monoclinic Cu₁₂Al₁₃SiO₂₇F [Pm] by r2SCAN+U+rVV10 → shear modulus 69 GPa, Young's modulus 178 GPa